Q: What does ωB97M-V/C-PCM//B3LYP-D4 give for H3PO4-induced splitting of Zr(OH)3-OZr(OH)3 (ZrO2 model cluster) at its Zr–O bond under aqueous conditions (no additional explicit H2O molecules, 1 mol/L etchant, path in which the incoming group first binds to the metal) (remark: this method missed its lab check; in ωB97M-V/SMD it lies below a neighboring minimum, so is no barrier from that side; includes the metal's uptake of water; the metal may hold too few waters; forms with a further bridge, which can be much lower, were left out)?
A: The Gibbs free energy of the first transition state (Zr-O bond formation) relative to the separated reactants at 25 °C is -14.8 kJ mol⁻¹ and the G(TS2) − G(separated reactants) for H transfer at 25 °C is -16.8 kJ mol⁻¹.

Task: estimate the LC-ωPBE-D3(BJ)/SMD//B3LYP-D4 result for Si-Si oxidation in Si(OH)3-Si(GeH3)3 (SiGe model cluster) by H2O2(aq) (1 M etchant, +3 explicit H2O, multi-step oxidation) (remark: this method missed its lab check; in ωB97M-V/SMD it lies below a neighboring minimum, so is no barrier from that side).
Answer: Gibbs free energy difference ΔG at 25 °C of transition state 1 (Si-O formation accompanied by H transfer) with respect to the sum of the isolated reactants 68.4 kJ mol⁻¹

Q: What does ωB97M-V/C-PCM//B3LYP-D4 give for Ge–Si bond oxidation by aqueous H2O2/HF in the GeH(SiH3)2-SiH3 cluster model of SiGe (microsolvated by 3 additional waters, 1 M etchant with its components preassociated, oxidation via a stepwise route) (remark: this method missed its lab check; no saddle was found, so a constrained structure stands in for it)?
A: The Gibbs free energy difference ΔG at 25 °C of transition state 1 (Si-O formation accompanied by H transfer) with respect to the sum of the isolated reactants is 120.5 kJ mol⁻¹.

Q: What does r2SCAN-D4/SMD//B3LYP-D4 give for the reaction of the HfO2 model cluster Hf(OH)3-OHf(OH)3 with HF2⁻ and NH4⁺ in water that breaks the Hf–O bond (1 M pre-complexed etchant, +3 explicit H2O, new metal-ligand bond forms first) (remark: this method missed its lab check; no saddle was found, so a constrained structure stands in for it; includes the metal's uptake of water; the metal may hold too few waters; forms with a further bridge, which can be much lower, were left out)?
A: The Gibbs free energy of the first transition state (Hf-F bond formation) relative to the separated reactants at 25 °C is -78.9 kJ mol⁻¹.

Q: What does ωB97M-V/SMD//B3LYP-D4 give for HF attack in aqueous solution that breaks the Si–Si bond of SiH2-Si on a (100)-type edge of a ten-atom silicon cage passivated with hydrogen (microsolvated by 3 extra waters, 1 mol/L etchant, associative route) (remark: this method missed its lab check; in ωB97M-V/SMD it lies below a neighboring minimum, so is no barrier from that side)?
A: The G(TS1) − ΣG(isolated reactants) at 25 °C (Si–F bond formation and 2 H transfers) is 75.0 kJ mol⁻¹ and the G_rel of the 3rd TS (H transfer, T = 25 °C, zero at separated reactants) is 90.2 kJ mol⁻¹.

Task: estimate the ωB97M-V/C-PCM//B3LYP-D4 result for Si-O bond breaking by F⁻(aq) in SiO2 modeled as a Si(OSiH3)F2-OSiH3 cluster (microsolvated by 2 extra waters, 1 mol/L etchant, associative route) (remark: this method missed its lab check; no saddle was found, so a constrained structure stands in for it; in ωB97M-V/SMD it lies below a neighboring minimum, so is no barrier from that side).
Answer: Gibbs free energy of the first transition state (Si-F bond formation) relative to the separated reactants at 25 °C 34.6 kJ mol⁻¹

Task: estimate the LC-ωPBE-D3(BJ)/SMD//B3LYP-D4 result for H3PO4-assisted hydrolysis of the Ge–Ge bond in the germanium cluster model Ge(OH)3-GeH3 in aqueous solution (microsolvated by 3 extra waters, 1 mol/L etchant, associative route) (remark: this method missed its lab check; in ωB97M-V/SMD it lies below a neighboring minimum, so is no barrier from that side).
Answer: Gibbs free energy difference ΔG at 25 °C of transition state 1 (Ge-O formation accompanied by H transfer) with respect to the sum of the isolated reactants 42.8 kJ mol⁻¹, Gibbs energy of the fourth transition state relative to the separated reactants (Ge-Ge breaks and H transfer, 25 °C) 172.1 kJ/mol and G_rel of the fifth TS (2 H transfers) at 25 °C, referenced to the free reactants 160.5 kJ mol⁻¹

Q: What does PBE0-D3(BJ)/SMD//B3LYP-D4 give for the oxidation of the Si–Si bond in the silicon cluster model Si(SiH3)(OH)2-SiH3 by HO2⁻ in aqueous solution (1 further explicit water, etchant at 1 mol/L, multistep oxidation) (remark: this method missed its lab check; no saddle was found, so a constrained structure stands in for it; with so few waters the separated reactants lie too high, so the etchant seems too reactive)?
A: The Gibbs free energy of the first transition state (Si-O bond formation) relative to the separated reactants at 25 °C is 15.4 kJ mol⁻¹.

Task: estimate the ωB97M-V/C-PCM//B3LYP-D4 result for the aqueous oxidation of the Si-Si bond of Si(OH)F-Si on an edge of a ten-atom cage cut from silicon and capped with H, as on a (100) face (a cluster model of silicon) by ClO⁻ (3 further explicit waters, etchant at 1 mol/L, multistep oxidation) (remark: this method missed its lab check; no saddle was found, so a constrained structure stands in for it).
Answer: Gibbs free energy of the first transition state (Si-O bond formation) relative to the separated reactants at 25 °C 22.8 kJ mol⁻¹

Task: estimate the PBE0-D3(BJ)/SMD//B3LYP-D4 result for the aqueous oxidation of the Ge-Si bond of Ge(OH)F2-SiH3 (a cluster model of SiGe) by H2O2 (3 further explicit waters, etchant at 1 mol/L, multistep oxidation) (remark: this method missed its lab check; no saddle was found, so a constrained structure stands in for it).
Answer: Gibbs energy of the first transition state relative to the separated reactants (Si-O forms, Ge-Si breaks and H transfer, 25 °C) 36.7 kJ/mol

Task: estimate the ωB97M-V/C-PCM//B3LYP-D4 result for the Si etch reaction in which OH⁻(aq) accompanied by N(CH3)4⁺(aq) cleaves the Si-Si bond of the model cluster SiF3-SiH3 (3 more waters included explicitly, 1 mol dm⁻³ etchant with its components already associated, proceeds associatively) (remark: this method missed its lab check; no saddle was found, so a constrained structure stands in for it).
Answer: Gibbs free energy difference ΔG at 25 °C of transition state 1 (Si-O formation accompanied by H transfer) with respect to the sum of the isolated reactants 33.7 kJ mol⁻¹

Q: What does ωB97M-V/C-PCM//B3LYP-D4 give for the SiF3-NHSiH3 + H3PO4 reaction in water (Si–N bond breaking, silicon nitride cluster model) (microsolvated by 4 extra waters, 1 mol/L etchant, associative route) (remark: this method missed its lab check)?
A: The Gibbs free energy of the first transition state (Si-O bond formation) relative to the separated reactants at 25 °C is 25.9 kJ mol⁻¹, the ΔG for forming the first intermediate, an adduct, from the separate reactants at 25 °C is 2.4 kJ mol⁻¹, the G(TS2) − G(separated reactants) for H transfer at 25 °C is 25.3 kJ mol⁻¹, the relative free energy at 25 °C of the adduct formed as the second intermediate, with the sum of the isolated reactants set to zero is -3.3 kJ mol⁻¹, the G_rel of the 3rd TS (Si-O bond-forming step, T = 25 °C, zero at separated reactants) is 12.6 kJ mol⁻¹ and the G(INT3, adduct) − G(separated reactants) at 25 °C is -34.7 kJ mol⁻¹.

Q: What does LC-ωPBE-D3(BJ)/SMD//B3LYP-D4 give for HF-induced Si–H bond breaking in the silicon model cluster SiH(SiH3)(OH)–H in water (microsolvated by 3 extra waters, 1 mol/L etchant, associative route) (remark: this method missed its lab check; in ωB97M-V/SMD it lies below a neighboring minimum, so is no barrier from that side)?
A: The G(TS1) − ΣG(isolated reactants) at 25 °C (Si–F bond formation and 2 H transfers) is 54.1 kJ mol⁻¹.

Q: What does ωB97M-V/SMD//B3LYP-D4 give for the aqueous cleavage of the Si-N bond of Si(NHSiH3)(NH2)2-NHSiH3 (a cluster model of silicon nitride) by HO2⁻ (keeping its O-O bond) (3 further explicit waters, etchant at 1 mol/L, associative path) (remark: this method missed its lab check; in ωB97M-V/SMD it lies below a neighboring minimum, so is no barrier from that side)?
A: The Gibbs free energy of the first transition state (Si-O bond formation) relative to the separated reactants at 25 °C is 38.9 kJ mol⁻¹.

Q: What does ωB97M-V/C-PCM//B3LYP-D4 give for the aqueous reaction Si(NH2)3-NH2 + OH⁻ (Si–N scission, SiN_x cluster model) (1 explicit waters beyond the reactants, c(etchant) = 1 mol/L, associative) (remark: this method missed its lab check; with so few waters the separated reactants lie too high, so the etchant seems too reactive)?
A: The Gibbs free energy of the first transition state (Si-O bond formation) relative to the separated reactants at 25 °C is 49.9 kJ mol⁻¹, the ΔG for forming the first intermediate, an adduct, from the separate reactants at 25 °C is 21.2 kJ mol⁻¹, the relative free energy at 25 °C of the adduct formed as the second intermediate, with the sum of the isolated reactants set to zero is 26.9 kJ mol⁻¹, the G(INT3, adduct) − G(separated reactants) at 25 °C is 23.8 kJ mol⁻¹, the ΔG(separated reactants → Si-N cleavage TS3) at 25 °C is 34.8 kJ mol⁻¹ and the Gibbs free energy of the product complex relative to the separated reactants at 25 °C is -38.6 kJ mol⁻¹.

Task: estimate the PBE0-D3(BJ)/SMD//B3LYP-D4 result for the aqueous cleavage of the Si-O bond of SiH2(SiH3)-OH (a cluster model of silicon) by water (helped by H3PO4) (microsolvated by 3 extra waters, 1 mol/L etchant, associative route) (remark: this method missed its lab check; in ωB97M-V/SMD it lies below a neighboring minimum, so is no barrier from that side).
Answer: Gibbs free energy difference ΔG at 25 °C of transition state 1 (Si-O formation accompanied by H transfer) with respect to the sum of the isolated reactants 52.1 kJ mol⁻¹

Task: estimate the ωB97M-V/SMD//B3LYP-D4 result for the attack of aqueous F⁻, accompanied by NH4⁺, on SiGe (modeled by the GeH2(OH)-SiH3 cluster) with rupture of the Ge–Si bond (3 more waters included explicitly, 1 mol dm⁻³ etchant with its components already associated, proceeds associatively) (remark: this method missed its lab check; no saddle was found, so a constrained structure stands in for it).
Answer: Gibbs free energy of the first transition state (Ge-F bond formation) relative to the separated reactants at 25 °C 44.8 kJ mol⁻¹ and relative free energy of TS2 at 25 °C (Ge-Si cleavage, separated reactants taken as zero) 134.7 kJ mol⁻¹

Q: What does r2SCAN-D4/SMD//B3LYP-D4 give for the aqueous oxidation of the Si-Si bond of SiH(OH)-SiH2 in the ring SiH(OH)(SiH2)3 (a cluster model of amorphous silicon) by H2O2 (1 M etchant, +3 explicit H2O, multi-step oxidation) (remark: this method missed its lab check; in ωB97M-V/SMD it lies below a neighboring minimum, so is no barrier from that side)?
A: The Gibbs free energy difference ΔG at 25 °C of transition state 1 (Si-O formation accompanied by H transfer) with respect to the sum of the isolated reactants is 40.7 kJ mol⁻¹.

Q: What does ωB97M-V/SMD//B3LYP-D4 give for acid hydrolysis of the Si-O bond in the SiH(CH3)2-OSiH3 cluster model of a silylated oxide or low-k film by H3O⁺ in aqueous solution (microsolvated by 3 extra waters, 1 mol/L etchant, associative route) (remark: this method missed its lab check; in ωB97M-V/SMD it lies below a neighboring minimum, so is no barrier from that side; probably too high, as the hydronium must stay beside the bond)?
A: The G(TS1) − ΣG(isolated reactants) at 25 °C (Si–O bond formation and 2 H transfers) is 81.9 kJ mol⁻¹ and the relative free energy of TS2 at 25 °C (Si-O cleavage, separated reactants taken as zero) is 67.9 kJ mol⁻¹.

Task: estimate the DLPNO-CCSD(T)/CBS//B3LYP-D4 plus ωB97M-V/SMD solvation result for hydrolysis of the Si–O bond in the SiO2 cluster model SiF3-OSiH3 by H2O in aqueous solution (A-type (associative) path, +1 explicit H2O, neat water) (remark: this method missed its lab check; no saddle was found, so a constrained structure stands in for it).
Answer: Gibbs free energy of the first transition state (Si-O bond formation) relative to the separated reactants at 25 °C 22.5 kJ mol⁻¹

Q: What does ωB97M-V/C-PCM//B3LYP-D4 give for the aqueous oxidation of the Ge-Si bond of Ge(SiH3)2(OH)-SiH3 (a cluster model of SiGe) by H2O2 (3 further explicit waters, etchant at 1 mol/L, multistep oxidation) (remark: this method missed its lab check; in ωB97M-V/SMD it lies below a neighboring minimum, so is no barrier from that side)?
A: The G(TS1) − ΣG(isolated reactants) at 25 °C (Si–O bond formation and 2 H transfers) is 80.6 kJ mol⁻¹ and the G(TS2) − G(separated reactants) for H transfer at 25 °C is 77.1 kJ mol⁻¹.

Q: What does PBE0-D3(BJ)/SMD//B3LYP-D4 give for the aqueous cleavage of the Si-Ge bond of SiF3-Ge(GeH3)3 (a cluster model of SiGe) by HF2⁻ (3 further explicit waters, etchant at 1 mol/L, associative path) (remark: this method missed its lab check; no saddle was found, so a constrained structure stands in for it)?
A: The Gibbs free energy of the first transition state (Si-F bond formation) relative to the separated reactants at 25 °C is 35.0 kJ mol⁻¹.

Q: What does PBE0-D3(BJ)/SMD//B3LYP-D4 give for the aqueous cleavage of the Si-O bond of Si(CH3)2(OH)-OSiH3 (a cluster model of a low-k organosilicate) by water (helped by NH3) (3 further explicit waters, etchant at 1 mol/L, associative path) (remark: this method missed its lab check; in ωB97M-V/SMD it lies below a neighboring minimum, so is no barrier from that side)?
A: The Gibbs free energy difference ΔG at 25 °C of transition state 1 (Si-O formation accompanied by H transfer) with respect to the sum of the isolated reactants is 76.5 kJ mol⁻¹.

Q: What does r2SCAN-D4/SMD//B3LYP-D4 give for Mo–O bond cleavage in MoO2(OH)-OMoO2OH (a cluster model of MoO3) by HF together with H3O⁺ in aqueous solution (1 M pre-complexed etchant, +3 explicit H2O, new metal-ligand bond forms first) (remark: this method missed its lab check; includes the metal's uptake of water; the metal may hold too few waters; forms with a further bridge, which can be much lower, were left out)?
A: The Gibbs free energy of the first transition state (Mo-F bond formation) relative to the separated reactants at 25 °C is 21.5 kJ mol⁻¹, the relative free energy ΔG of IM1 at 25 °C (bond still intact, new ligand other than water at the metal centre, separated reactants taken as zero) is -13.9 kJ mol⁻¹, the relative Gibbs energy ΔG of INT2 (bond uncleaved, incoming non-water group bound to the metal, 25 °C, separated reactants as zero) is 16.2 kJ mol⁻¹ and the Gibbs free energy of the product complex relative to the separated reactants at 25 °C is 4.2 kJ mol⁻¹.